We ran r²SCAN on NbTaScYO8 (No. 3) and found that its hole mass (harmonic mean over directions) is 2.042 m_e and its energy of mixing from YScTa2O8 and YScNb2O8 in the P2 structure is -0.508 meV/atom.
When BaSrHf2O6 (I-42m) is calculated with LDA+U (remark: doubtful), the hole mass (harmonic mean over directions) is 1.855 m_e.
When SiGe5N8 (R-3m) is calculated with GGA-PBE, the hole mass (harmonic mean over directions) is 0.773 m_e, the shear modulus (Hill average) is 170.2 GPa, the Young's modulus (Hill average) is 407.5 GPa, the highest zone-centre vibration of the computed cell is 819.6 cm⁻¹ and the energy of mixing from Ge3N4 and Si3N4 in the Fd-3m structure is 2.067 meV/atom.
We ran rev-vdW-DF2 on ordered Hf0.5Zr0.5Cl4 (No. 3) (remark: doubtful) and found that its hole mass (harmonic mean over directions) is 1.918 m_e.